Formula	Case	Theory	Remark	Result
Ga_Hf defect near the interface between amorphous HfO₂ and the amorphous InGaZn₄O₇ beneath it	at a depth of 6.1 Å in amorphous HfO₂ from interface 1, 7-fold coordinated by O	HISS	one site in one model; a metastable level in HSE06; includes a wider rearrangement of the stack; the same calculation in HSE06 missed its lab check	Et − Ev (+1/0), a-InGaZn₄O₇ 2.62 eV
Hf on Zn's site with added H near the interface of amorphous Al2O3 on amorphous InGaZn4O7	2.3 Å into the amorphous InGaZn4O7 from interface 1	TASK	one site in one model; the glass itself may hold the carrier; the same calculation in HSE06 missed its lab check	Et − Ev (+3/+1), a-InGaZn₄O₇ 1.70 eV